First-principles data

H-passivated Si(100)-2×1 surface made up of H–Si–Si–H dimers, band of the umbrella of CH3 bonded to N (2 modes per cell) at the reacting site after the step Si-H* + Mo(NtBu)2(NMe2)2 → Si-Mo(NtBu)2(NMe2)* + HNMe2, in-plane cell area of 1.2 nm²
functional: rev-vdW-DF2
remark: the product may have lower forms
intensity-weighted average harmonic wavenumber: 1382 cm^-1

N in-diffusion at Si-terminated NbSi2(10-12), θ_N = 1.0 atoms/nm², lowest surface minimum → lowest subsurface minimum ≤ 2.15 Å deep
functional: RPBE on rescaled rev-vdW-DF2 geometries
remark: not checked against measurements
zero-point-exclusive overall barrier height: 1.90 eV

InGaZnO4 (amorphous, bare surface), reaction AlMe2(OiPr) → AlMe(OiPr)* + Me* (dissociative adsorption), in-plane supercell area of 1.16 nm²
functional: r²SCAN+rVV10
remark: one patch of a glass that a learned potential made; charges from the smooth valence density
total Bader charge of the incoming gas-phase atoms at the transition state: 0.37 e
total Bader charge of the incoming gas-phase atoms with the products adsorbed: 0.42 e

OH-terminated α-cristobalite SiO2(101) with 4.9 OH nm⁻² as single silanols, reaction Mg-O-H* + SiCl4 → Mg-O-SiCl3* + HCl (next cycle's ligand exchange; following O-H* + MgCp2 → O-Mg(C5H5)* + CpH and then O-Mg(C5H5)* + H2O → O-Mg(OH)* + CpH; the grafted Mg is bonded to two O and one OH of the surface), in-plane supercell area of 1.63 nm²
functional: transition-state theory on HSE06-D3(BJ)//r²SCAN+rVV10
remark: r2SCAN+rVV10 missed its lab check on barriers; a higher saddle may lie on the way; the products lie above the transition state; the starting surface has a lower form
common logarithm of the barrier-crossing rate constant in s⁻¹, starting from an intermediate, T = 100 °C: 8.0
common logarithm of the barrier-crossing rate constant in s⁻¹, starting from an intermediate, T = 200 °C: 8.9
common logarithm of the barrier-crossing rate constant in s⁻¹, starting from an intermediate, T = 300 °C: 9.4
common logarithm of the barrier-crossing rate constant in s⁻¹, starting from an intermediate, T = 400 °C: 9.8

zinc-blende GaP (F-43m), Mg on Ga's site next to a vacancy of P, in its lowest form at each charge
functional: HSE
remark: not checked against measurements
thermodynamic transition level ε(-1/-2) relative to the valence band maximum at a hydrostatic volumetric strain of -1.5%: 1.594 eV
thermodynamic transition level ε(-1/-2) relative to the valence band maximum at a hydrostatic volumetric strain of +1.5%: 1.636 eV
ε(-1/-2) − E_VBM at -2% (001) biaxial strain, lowest-energy orientation: 1.367 eV
ε(-1/-2) − E_VBM at +2% (001) biaxial strain, lowest-energy orientation: 1.447 eV
CTL (-1/-2) from the valence band edge at -1% strain, [110] uniaxial loading, most favourable orientation: 1.508 eV
CTL (-1/-2) from the valence band edge at +1% strain, [110] uniaxial loading, most favourable orientation: 1.568 eV

H-transfer step from adsorbed CCHCHCHCC to the Ir(100) surface, CCHCHCHCC* → CCCHCHCC* + H*
functional: RPBE//rev-vdW-DF2
Ea from the adsorbed reactant: 0.56 eV

product complex of the gas-phase ligand exchange Hf(N(CH3)2)4 + Al(CH3)2Cl → Hf(N(CH3)2)3Cl + Al(N(CH3)2)(CH3)2, in the singlet electronic state
functional: r²SCAN-D4//ωB97X-D3(BJ)
remark: not checked against measurements
enthalpy change from the free reactants at 298 K: -206.5 kJ/mol

aqueous cleavage of the Si-H bond of Si(CH3)3-H (a cluster model of hydrogen-rich SiC or SiCO) by water, direct mechanism in pure water, no adduct, 3 extra explicit H2O
functional: ωB97M-V/C-PCM//B3LYP-D4
remark: this method missed its lab check
free energy of activation ΔG_act (25 °C, max. rise from reactants or any prior minimum): 181.9 kJ/mol
base-10 logarithm of the per-bond Eyring rate (s⁻¹) in neat water at 25 °C: -19.1

Hf (P63/mmc), substitutional Au solute on the Hf site at the (0001) deformation fault (I2)
functional: r²SCAN
d_min(Au–X) at the site nearest the fault plane, X = any neighboring atom: 3.109 Å
shortest interatomic distance to Au at a site far from the fault: 3.095 Å
relaxation volume far from the fault: -7.3 Å^3

initially bare Ru(0001), then modified (added Cl: 4.0 per nm²), recoil ejection of RuCl from the surface, kick along the outward normal to the group fragment of 1 Ru and 1 Cl as a whole with ligands that it shared with its neighbours, which has 9 Ru-Ru and 2 Cl-Ru bonds to the surface and whose Ru lies 1.95 Å below the highest atom, 0.76 nm² cell at 0 K, one trajectory after a recoil of 9.425 eV
functional: r²SCAN molecular dynamics
force pulling the fragment of 1 Ru and 1 Cl back (at 15.32 fs): 3.41 eV/Å
force pulling the fragment of 1 Ru and 1 Cl back (at 31.47 fs): 2.67 eV/Å
force pulling the fragment of 1 Ru and 1 Cl back (at 48.91 fs): 2.65 eV/Å
force pulling the fragment of 1 Ru and 1 Cl back (at 69.03 fs): 2.51 eV/Å
force pulling the fragment of 1 Ru and 1 Cl back (at 88.5 fs): 2.30 eV/Å
force pulling the fragment of 1 Ru and 1 Cl back (at 119.14 fs): 1.79 eV/Å

bixbyite In2O3 (Ia-3), interstitial N, charge +3
functional: GGA-PBEsol
length of each of the 2 shortest N–O contacts, counting neighbors of N and of its unrelaxed position: 1.28 Å
d(N–O) for the 3rd–4th closest O atoms among the neighbours of N and of its original site: 2.52 Å

Si4O5N2/Si(001), O vacancy with added H (charge -1; 2.1 Å into the amorphous Si4O5N2 from the interface; nearest its centre are Si at 0.6 Å, O at 1.5 Å and O at 1.5 Å) in a stack
functional: PBEsol on HSE06 geometries
remark: atoms' shifts narrowly missed their lab check; one small model of the interface
initial-state Si 2p core-electron binding energy shift (ΔCEBE) induced by the defect on one atom lying 3.2 Å from its centre, the lower in value of 2 classes at that radius: -1.73 eV
defect-induced initial-state Si 2p binding-energy shift for one atom 3.2 Å from the defect center (higher-valued of 2 site types at that distance): -0.30 eV
initial-state O 1s XPS shift produced by the defect at a single atomic site 3.7 Å from its center: -0.16 eV
initial-state O 1s core-electron binding energy shift (ΔCEBE) induced by the defect on one atom lying 3.8 Å from its centre, the lower in value of 2 classes at that radius: -0.30 eV
defect-induced initial-state O 1s binding-energy shift for one atom 3.8 Å from the defect center (higher-valued of 2 site types at that distance): -0.20 eV
initial-state N 1s XPS shift produced by the defect at a single atomic site 4.2 Å from its center: -0.21 eV

amorphous indium gallium zinc oxide with an atomic ratio of In:Ga:Zn = 1:3:6, Zn atom (bonded to 4 O at 1.89 to 2.09 Å), non-defective cell, melt-quench realization 7
functional: LAK on r²SCAN geometries
remark: such values missed their lab check; a learned potential made the glass; the sign means little, as η is near 1
electric quadrupole interaction constant C_Q(⁶⁷Zn): 26.6 MHz

otherwise uncovered Si0.5Ge0.5(001)-2×1, commensurate with the silicon lattice at −2.0% strain, reaction SH* → S* + H* (decomposition of an adsorbed fragment; the group's H moves to a surface Si atom that is two bonds from its site) at the two atoms of one dimer (Si-SH and Si-H), A = 2.36 nm² per surface cell
functional: rev-vdW-DF2//r²SCAN+rVV10
remark: not checked against measurements; one random arrangement of the alloy; the reference surface relaxed to a lower form
reaction energy ΔE: 0.18 eV
reaction energy to the product, at the best site found: -0.33 eV

clean germanium (001) 2×1 surface under an equibiaxial in-plane strain of −1.5%, reaction SiH3CH3(g) → SiH2CH3* + H* (dissociative adsorption) at the two atoms of one dimer (bare Ge and bare Ge), A = 2.48 nm² per surface cell
functional: rev-vdW-DF2//r²SCAN+rVV10
remark: r2SCAN+rVV10 missed its lab check on barriers
barrier height referenced to the adsorbed state: 0.76 eV
transition state energy with respect to the isolated reactants: 0.35 eV
Ea,rev: 1.55 eV
overall activation energy, largest rise from any state to a later one: 0.76 eV

wurtzite AlN, vacancy–Si complex (Vac_Al–Si_Al), charge 0, C1 symmetry, local vibrational mode: the only one, mainly a stretch of N-Si
functional: RPBE at r²SCAN's lattice
ω_harm: 954 cm^-1

As dangling bond (backed by three Ga) with added OH near the interface of HfO2 on GaAs(110), 1.1-Å depth in GaAs relative to interface 2, where the lower (110) face of GaAs meets HfO2
functional: HSE
remark: one site in one model; the passivant also bonds to other atoms; its depth differs with its charge
total spin magnetization in charge state 0: 0.00 Bohr magnetons

CuAu-I ordered InGaAs2 (P-4m2), vacancy of In next to interstitial H, In and Ga in alternate (001) planes (the real alloy is mostly random), charge -2, Cs symmetry, local vibrational mode: the 3rd highest of 3, a bend or wag of H across its bond to As
functional: HSE06 at r²SCAN's lattice
harmonic frequency calculated in the 64-atom host supercell with one k-point: 533 cm^-1

a-GaZnO (Ga:Zn = 1:5), Zn atom (neighbours O at 1.90, 1.95 and 2.09 Å; H at 1.64 Å; nearest metal Zn at 2.92 Å; 1.64 Å from the defect) at an O vacancy holding one H (charge +1; as H on metal; the missing O was bonded to 5 Zn; nearest metals Zn at 1.9 Å, Zn at 2.3 Å, Zn at 2.3 Å, Zn at 2.4 Å and Zn at 2.7 Å)
functional: LAK ΔSCF on r²SCAN geometries
remark: not checked against measurements; a learned potential made the glass; without the cell's charged background, about 0.2 eV higher per unit of positive charge
ΔEB(Zn 2p) with respect to the pristine-film Zn average: 0.12 eV

AlH3(N(CH3)3) adsorbed on Al/Ir-terminated IrAl(110) precovered with 15.6 Ir per nm², 1.02 nm² cell
functional: r²SCAN+rVV10//rev-vdW-DF2
remark: the same calculation in rev-vdW-DF2 missed its lab check on clean surfaces; a bond is so stretched that an adsorbate may be little more than its pieces; an adsorbed state may be short-lived; it may split as it lands
adsorption energy E_ads (negative = bound): -4.73 eV

beta-Ga2O3, Ti on the Ga site (Ti_Ga), charge 0, spin 1/2, on the Ga site with 6 O at a mean 2.00 Å, about Cs symmetry, nucleus: Ga with 4 O at 1.83 to 1.87 Å, 3.32 Å from the atom with the most spin
functional: PBEsol on HSE06 geometries
remark: the isotropic part lacks core polarization
isotropic hf interaction constant a of ⁶⁹Ga: 41.9 MHz
⁶⁹Ga anisotropic hyperfine parameter b (A∥ = a + 2b): 0.51 MHz

a-GaZnO (Ga:Zn = 5:1), O atom (bonded to 3 Ga; 3.23 Å from the defect) at interstitial H (charge -1; as H on metal; nearest metals Ga at 1.7 Å, Ga at 1.8 Å, Ga at 2.8 Å, Ga at 3.0 Å and Ga at 3.6 Å)
functional: HSE06 on r²SCAN geometries
remark: such values missed their lab check; a learned potential made the glass; usually not the lowest form at this charge; includes a lasting rearrangement of the glass
¹⁷O NMR quadrupolar coupling parameter C_Q: 5.06 MHz

bare rutile TiO2(110), reaction Ti(OiPr)4* + 4 H* (on O) → Ti vacancy holding 4 H + Ti(OiPr)4(g) at a top Ti atom (originally bonded to 5 O), 1.15 nm² cell
functional: ωB97M-V//r²SCAN+rVV10
remark: not checked against measurements; a state may be metastable; crowded by its periodic images; sensitive to the slab's thickness
energy to desorb the etch product: 2.54 eV

Si2Cl6 on hydroxylated m-HfO2(-111) (2.3 terminal OH, 2.3 bridging OH, 2.3 H2O per nm²), adsorbed without dissociation, 0.76/nm²
functional: r²SCAN+rVV10
remark: at best metastable, as a reacted form is lower in r2SCAN+rVV10; a bond of the surface opens
q_ads (Bader, net): 0.05 e
change in vacuum level on adsorption: 1.09 eV